1. TiNi2Si2 (I4/mmm, no. 139): r2SCAN+rVV10 mismatch between the occupied Ni d states and those of Pd 0.34 eV